First-principles data

## amorphous phase of In-Ga-Zn-O with 1:2:1 cation stoichiometry, O atom (bonded to 2 In and 1 Ga; 3.82 Å from the defect) at interstitial H (charge -1; as a hydroxyl; nearest metals In at 2.7 Å, In at 2.9 Å, Ga at 3.1 Å, Ga at 3.2 Å and In at 3.2 Å)
DFT-r2SCAN results
remark: such values missed their lab check; a learned potential made the glass; metals trap two of the electrons, and in HSE06 such forms are almost never as stable as charge +1; includes a lasting rearrangement of the glass
oxygen-17 quadrupolar coupling C_Q: 3.70 MHz
EFG asymmetry parameter η: 0.27

## interstitial O near the interface of Al2SiO5 on GaN(0001), 1.3 Å into the amorphous Al2SiO5 from interface 2, the N face, (000-1), of GaN against Al2SiO5, bonded to 2 Al + 1 Si at charge +2, bonded to 3 Al at charge -2, Fermi level at the VBM of GaN, against O2 molecules
DFT-HSE06 results
remark: one site in one model; its depth differs with its charge; not checked against measurements
formation energy of the -1 charge state: 2.54 eV